At the rev-vdW-DF2 with HSE06 band edges level, a palladium interstitial defect in monoclinic HfO₂ (P2₁/c) (using elemental reference phases for the atomic chemical potentials) (remark: a lower state may be missing; not checked against measurements) shows a formation energy with Fermi level in mid gap of 4.03 eV and a most stable charge with Fermi level in mid gap of 2 e.
According to rev-vdW-DF2 with HSE06 band edges, arsenic replacing indium in InAl₇N₈ (Cm) (ordered alloy, chemical potentials referenced to the elemental phases) (remark: not checked against measurements) has a formation energy with Fermi level in mid gap of 0.78 eV and a most stable charge with Fermi level in mid gap of 2 e.